Simulation summary

PBEsol run on Lu2BiO2, (101) thin film, film thickness ~7 Å, plane indexed on the ordered lattice, La replacing the outermost Lu atoms (remark: doubtful) finished: work function Φ = 1.89 eV
HSE12 run on RuRh2Pd(11-20) slab (R-3m, #166), 5.4 Å thick film finished: work function Φ = 4.87 eV
PBEsol run on Mn2FePdNi2(110) slab (P4mm, #99), 3.9 Å thick film finished: work function Φ = 4.57 eV
EV93 run on Nb5Sn(100) slab (Cmmm, #65), 6.9 Å thick film finished: work function Φ = 4.09 eV
r2SCAN run on PtNi2(001) slab (I41/amd, #141), 5.5 Å thick film finished: work function Φ = 5.17 eV
HSE12s run on Zr2TiNb2N5(110) slab (I4mm, #107), 8.8 Å thick film finished: work function Φ = 2.54 eV
HSE06 run on BaMgAu2, (11-20) thin film, film thickness ~14 Å, plane indexed on the ordered lattice, Ag replacing the outermost Au atoms finished: work function Φ = 3.14 eV
HSE06 run on LaPtGe3(100) slab (I4mm, #107), 9.0 Å thick film finished: work function Φ = 3.84 eV